Calculations on PbSrO2 [P21/m] (temperature: 300) with Boltzmann equation in the hybrid HSE06+D3 yield a mean phonon thermal conductivity at room temperature from Boltzmann transport with the HSE06 hybrid functional of 4.54 W/m-K, a phonon thermal conductivity κph in the direction where it is lowest, from the Boltzmann equation with HSE06 at room temperature of 1.42 W/m-K, a lattice thermal conductivity anisotropy ratio κ_max/κ_min at room temperature (BTE, HSE06) of 5.75, a phonon ⟨Γ/ω⟩ at room temperature (HSE06, BTE) of 3.08 % and a fractional contribution of the wave-like channel to κph at room temperature (BTE, HSE06 force constants) of 3.98 %.
Calculations on AuCs4 [Cmmm] with r²SCAN+rVV10 yield a ρ_calc of 2.98 g/cm³, an E_hull (compound itself excluded from the hull) of 19 meV per atom, a cohesion energy of 1.50 eV per atom and a total density of states (TDOS) at EF of 0.71 per eV per atom.
Calculations on the (0001) surface of SrCu [P63/mmc] (sites: 1) with RPA, on RPBE's structures yield an E_ads(N) from the RPA of -0.02 eV.
With r²SCAN+rVV10, we obtain for the (110) surface of Co2NbGa [Fm-3m] an electron work function of 4.5 eV.
Calculations on an AlGaCu2Te4(100) slab [I-4] with the study of adsorption in HSE06 (starting from r²SCAN+rVV10's structures) yield a DFT-HSE06 adsorption energy of atomic oxygen of 0.44 eV, a DFT-HSE06 adsorption energy of atomic sulfur of -1.07 eV and a HSE06 adsorption energy of O relative to that of S of 1.52 eV.
With r²SCAN, we obtain for tetragonal zinc orthotitanate a clamped-ion permittivity ε∞ computed with the r2SCAN functional of 4.85.
Calculations on CuCoSb2 [P-3m1] with r²SCAN (remark: the magnetic order is undecided) yield a net spin moment of 0.1 Bohr magnetons per atom.
Calculations on Sn2ZnCdCu4S8 [P-42m] with r²SCAN+rVV10 yield a bulk modulus B of 78 GPa.
With r²SCAN, with faces that a learned potential relaxed and DFT didn't, we obtain for V2ScO4 [I41/amd] an energy of formation of a 5 nm nanocrystal based on surface slabs optimised with an ML potential instead of DFT of -2.820 eV per atom.
Calculations on Sr2BeO3 [C2/c] with r²SCAN+rVV10 yield a G of 45 GPa and a Young's modulus E of 116 GPa.
With r²SCAN, we obtain for the (010) surface of LaV47N24 [Cm] an E_surf of 2.5 J/m².
Calculations on PdGa2 [Fm-3m] with r²SCAN yield a bulk modulus B of 111 GPa.
Calculations on Mo2Te3Se [P21/m] with G0W0 from r²SCAN, before the exciton yield a theoretical Eg (G0W0, no excitonic correction) of 0.96 eV.
With r²SCAN, we obtain for Bi3Sc4Se [R-3m] a ρ_calc of 7.26 g/cm³, an E_hull (compound itself excluded from the hull) of 40 meV per atom, a cohesion energy of 4.24 eV per atom and a total density of states (TDOS) at EF of 0.29 per eV per atom.
With r²SCAN, we obtain for a B2 GaNi(111) slab (spin polarisation off) an E_surf of 1.4 J/m².
Calculations on a Zr2HfC2(10-1) slab [C2/c] (slab: large) with BEEF-vdW, on RPBE's structures yield a BEEF-vdW-computed energy of adsorption for CO of -3.65 eV.